DFT results

crystal, symmetry, case, functional, average effective mass of holes with the HSE06 hybrid functional [m_e]
monoclinic AgGePH3I3, No. 9, carriers: holes, "HSE06 with spin-orbit coupling where it matters, averaged at 300 K, over all directions", 0.66
ZnBeS2, Cm, -, "HSE06 with spin-orbit coupling where it matters, averaged at 300 K, over all directions", 0.59